DFT results

| crystal | symmetry | system | theory | remark | result |
|---|---|---|---|---|---|
| TiSi2 | Cmcm | Cd on Ti's site | r²SCAN | - | QTAIM atomic charge q(Cd) 0.45 e; Cd site moment, m(Cd) 0 μB; defect relaxation volume 12.2 Å3; shortest Cd-Si interatomic distance 2.66 Å; shortest Cd-Ti interatomic distance 3.29 Å |
| SiO₂(101) (α-cristobalite, 4.9 single silanols/nm²) | - | reaction O-Mg(C5H5)* + N2H4 → O-Mg(NHNH2)* + CpH (co-reactant's ligand exchange; following O-H* + MgCp2 → O-Mg(C5H5)* + CpH; the grafted Mg is bonded to one O and one OH of the surface), 1.63 nm² supercell | transition-state theory on HSE06-D3(BJ)//r2SCAN+rVV10 | r2SCAN+rVV10 missed its lab check on barriers; a lower path may exist; the products lie above the transition state | log10 of the gas-surface reaction rate per available site (s⁻¹) at a reactant partial pressure of 1 Torr and 200 °C 0.8; log10 of the gas-surface reaction rate per available site (s⁻¹) at a reactant partial pressure of 1 Torr and 300 °C 0.9; log10 of the gas-surface reaction rate per available site (s⁻¹) at a reactant partial pressure of 1 Torr and 400 °C 1.0; log10 of the rate constant (s⁻¹) for reaction from the adsorbed state at 100 °C -1.3; log10 of the rate constant (s⁻¹) for reaction from the adsorbed state at 200 °C 1.5; log10 of the rate constant (s⁻¹) for reaction from the adsorbed state at 300 °C 3.4 |
| non-crystalline In-Ga oxide of metal composition In:Ga = 1:5 | - | Ga atom (neighbours O at 1.82, 1.90, 1.95 and 1.99 Å; nearest metal Ga at 2.90 Å; 2.13 Å from the defect) at an O vacancy holding one H (charge 0; as H on metal; the missing O was bonded to 3 Ga; nearest metals Ga at 1.8 Å, Ga at 2.1 Å, Ga at 2.1 Å, In at 3.2 Å and Ga at 3.4 Å) | HSE06 on r2SCAN geometries | a learned potential made the glass; it may ionize in a larger cell; this form is never the stable one in HSE06 | s-projected atomic spin population (PAW sphere) 0.025 electrons; p component of the local spin magnetization in the PAW sphere 0.025 electrons; d spin density integrated over the atom's PAW sphere 0.010 electrons |
| non-crystalline Ga-Zn oxide of metal composition Ga:Zn = 1:2 | - | Zn atom (with a share of the trapped electrons; neighbours O at 2.01, 2.02, 2.10 and 2.45 Å; nearest metal Zn at 2.61 Å; 1.61 Å from the defect) at an O vacancy (charge 0; the missing O was bonded to 4 Zn; nearest metals Zn at 1.5 Å, Zn at 1.6 Å, Zn at 1.9 Å, Zn at 2.2 Å and Zn at 3.1 Å) | LAK on r2SCAN geometries | such values missed their lab check; a learned potential made the glass | nuclear quadrupole coupling constant C_Q of ⁶⁷Zn 27.1 MHz; quadrupolar asymmetry 0.21 |
| amorphous Ga2O3 | - | O atom (bonded to 3 Ga; 2.81 Å from the defect) at an O vacancy holding one H (charge +1; as H on metal; the missing O was bonded to 3 Ga; nearest metals Ga at 1.9 Å, Ga at 1.9 Å, Ga at 2.2 Å, Ga at 3.2 Å and Ga at 3.4 Å) | HSE06 on r2SCAN geometries | such values missed their lab check; a learned potential made the glass | NQCC C_Q for ¹⁷O 5.32 MHz |
| alpha-Al2O3 | R-3c | Hg on Al's site, charge +1, spin 1, about C3 symmetry, nucleus: O with 4 Al at 1.84 to 2.01 Å, 4.2 Å from the atom with the most spin, mean of 3 alike | HSE | - | oxygen-17 hyperfine interaction tensor eigenvalue closest to zero -1.16 MHz; ¹⁷O principal hyperfine coupling constant (middle by magnitude) -1.26 MHz; largest-magnitude principal value of the ¹⁷O hyperfine tensor -7.09 MHz; core spin-polarisation contribution to A_iso(¹⁷O) 1.54 MHz |
| baddeleyite (zirconium dioxide) | - | defect pair of Mg incorporated on the Zr sublattice and C incorporated on the O sublattice (MgZr–CO), charge -1, spin 1/2, on the O site with 3 Zr at a mean 2.09 Å, about C1 symmetry, nucleus: O with 4 Zr at 2.15 to 2.29 Å, 4.77 Å from the atom with the most spin | r2SCAN on HSE06 geometries | this charge is never the stable one; in a test radical the isotropic part was over 25% off the all-electron value | a_iso(¹⁷O) -4.78 MHz; ¹⁷O anisotropic HFCC A_aniso (A∥ = A_iso + 2A_aniso) -1.22 MHz |
| clean La₂O₃(0001) (hexagonal polymorph) | - | etch step *LaBr2 + HBr(g) → *LaBr2-Br + H (on 1 O), where Br is shared with La (HBr splitting its H-Br bond; once the site has reacted with 2 HBr), 1.20 nm² surface cell | HSE06-D3(BJ)//r2SCAN+rVV10 | - | calculated band gap of the thin slab before the reaction step, including surface states 5.03 eV; E_HOMO (slab, before reaction, vs. vacuum) -7.08 eV; E_LUMO (slab, before reaction, vs. vacuum) -2.05 eV; calculated thin-slab energy gap with the products still on the surface, taking surface states into account 5.06 eV |
| Si–N bond cleavage in the silicon nitride cluster model Si(OH)₃-NH₂ by F⁻ with NH₄⁺ in aqueous solution | - | 3 additional explicit water molecules, 1 M preassociated etchant, alternative associative pathway, not the lowest path found | ωB97M-V/C-PCM//B3LYP-D4 | this method missed its lab check; ωB97M-V's Si-N barriers are far below those from measured etch rates | largest free energy barrier at 25 °C measured from the reactants or any preceding minimum 40.8 kJ mol⁻¹ |
| diamond cubic silicon | Fd3̄m | defect pair of a Te substitutional and a Bi substitutional (TeSi–BiSi), ground-state configuration in each charge state | HSE | - | thermodynamic transition level ε(+1/0) relative to the valence band maximum at a hydrostatic volumetric strain of -1.5% 1.020 eV; thermodynamic transition level ε(+1/0) relative to the valence band maximum at a hydrostatic volumetric strain of +1.5% 1.051 eV; (+1/0) transition level above the valence band maximum under -2% biaxial (001) in-plane strain, for the lowest-energy orientation 0.868 eV; CTL (+1/0) from the valence band edge at -1% strain, [110] uniaxial loading, most favourable orientation 0.954 eV; CTL (+1/0) from the valence band edge at +1% strain, [110] uniaxial loading, most favourable orientation 1.002 eV |
| AlHI₂ surface species on a NiAl(100) slab with aluminum termination | - | - | RPBE//rev-vdW-DF2 | the same calculation in rev-vdW-DF2 missed its lab check on binding energies | adsorption free energy in the harmonic approximation at 200 °C and 10 Pa -0.64 eV; adsorption free energy in the harmonic approximation at 300 °C and 10 Pa -0.37 eV; adsorption free energy in the harmonic approximation at 400 °C and 10 Pa -0.11 eV |
| bare anatase TiO2(101) | - | surface Ti atom (bonded to 5 O, and to Cl of the adsorbate; 0.6 Å below the adsorbate-free surface's top heavy atom) beside reacted SiCl4 (split into Cl3Si (on O and Ti) and Cl (on Ti)), coverage 0.86 per nm² | r2SCAN ΔSCF on r2SCAN+rVV10 geometries | its lab check passed, but had no case like this; its calibration, in a metal, may not carry over; other products may be lower; less sure for a transition metal in a compound | binding energy E_b of the titanium 2p3/2 level with respect to the vacuum level of the surface without adsorbates (calibrated to one measured line) 463.57 eV |